Simulation summary

When orthorhombic MoFe2B4 (space group Immm) is calculated with r²SCAN + SOC, the orbital magnetic moment of iron with spins along [0 1 −0.17] is 0.035 μB and the iron orbital moment m_orb for S ∥ a is 0.027 μB.
When tetragonal ScFeRu2C (space group P4/mmm) is calculated with r²SCAN + SOC, the magnetic anisotropy energy density is 0.38 MJ/m³ and the magnetocrystalline anisotropy (MCA) is 0.15 meV per magnetic atom.
When V on La's site in BaLa2O4 (space group Fd-3m) (in the growth that favours it most) is calculated with r²SCAN with HSE06 band edges (remark: further charges may be stable), the defect formation energy at the valence band maximum (q = +2) is -4.03 eV, the defect formation energy at the valence band maximum (q = +1) is -1.23 eV, the defect formation energy at the valence band maximum (q = 0) is 2.33 eV, the defect formation energy at the valence band maximum (q = -1) is 6.44 eV, the defect formation energy at the valence band maximum (q = -2) is 10.90 eV and the defect formation energy at the valence band maximum (q = -3) is 15.66 eV.
We ran r²SCAN on tetragonal YIrAl4Si2 (space group P4/mmm) and found that its electric field gradient Vzz at Si is -0.02 ×10²¹ V/m².
When Cs2AgSbCl6 double perovskite (space group Fm-3m) (on the r2SCAN+rVV10 structure) is calculated with G0W0@PBE, the calculated min. direct gap is 3.76 eV.
We ran r²SCAN on tetragonal WCrIr2 (space group I4/mmm) and found that its electric field gradient Vzz at Ir is 0.81 ×10²¹ V/m², its quadrupole asymmetry parameter for iridium is 0.00, its absolute value of eQV_zz/h at the iridium nucleus is 15.9 MHz and its highest ν_NQR(Ir) is 7.94 MHz.
When the IrTe2–1L TiS3 interface is calculated with r²SCAN+rVV10 with HSE06 band edges (remark: this method failed a lab check: a barrier's change between two contacts, against spectra), the barrier height ΦBn is 0.463 eV and the barrier height ΦBp is 0.652 eV.
When Sc2Mg2CuAgAu2 (space group P-4m2) is calculated with r²SCAN, the quadrupole asymmetry parameter for magnesium is 0.22.
When the 193Ir Mössbauer spectrum of La8Co3Ir2 (space group C2/m) is calculated with r²SCAN, the QS(Ir) is 1.56 mm/s, the electric field gradient Vzz at Ir is 9.21 ×10²¹ V/m² and the quadrupole asymmetry parameter for iridium is 0.79.
We ran r²SCAN+rVV10 on monoclinic Ba4RhS (space group C2/m) and found that its density of states at the Fermi level is 0.53 per eV per atom and its bare Sommerfeld coefficient is 7.50 mJ/(mol K²).
When rhombohedral NiIr3 (space group R-3m) is calculated with r²SCAN + SOC, the magnetic anisotropy energy density is 2.59 MJ/m³ and the magnetocrystalline anisotropy (MCA) is 0.87 meV per magnetic atom.
We ran r²SCAN+rVV10 with HSE06 band edges on a RbH(110) (Fm-3m)/Bi2O2Te(103) (I4/mmm) heterostructure and found that its CBO (film relative to the substrate) is 1.93 eV.
We ran r²SCAN on rhombohedral Ra2EuBiO6 (space group R-3) and found that its ΔHf is -2.42 eV atom⁻¹.
We ran r²SCAN on rhombohedral Ca3Ni2PdPt6 (space group R-3m) and found that its electric field gradient Vzz at Pt is -23.7 ×10²¹ V/m² and its quadrupole asymmetry parameter for platinum is 0.26.
When monoclinic PtAgAu (space group C2/m) is calculated with r²SCAN, the electric field gradient Vzz at Pt is 2.67 ×10²¹ V/m², the quadrupole asymmetry parameter for platinum is 0.89, the electric field gradient Vzz at Au is 2.52 ×10²¹ V/m² and the quadrupole asymmetry parameter for gold is 0.44.
When 193Ir Mössbauer spectroscopy of hexagonal V2IrC (space group P6_3/mmc) is calculated with r²SCAN, the QS(Ir) is -2.20 mm/s, the electric field gradient Vzz at Ir is -14.3 ×10²¹ V/m² and the quadrupole asymmetry parameter for iridium is 0.00.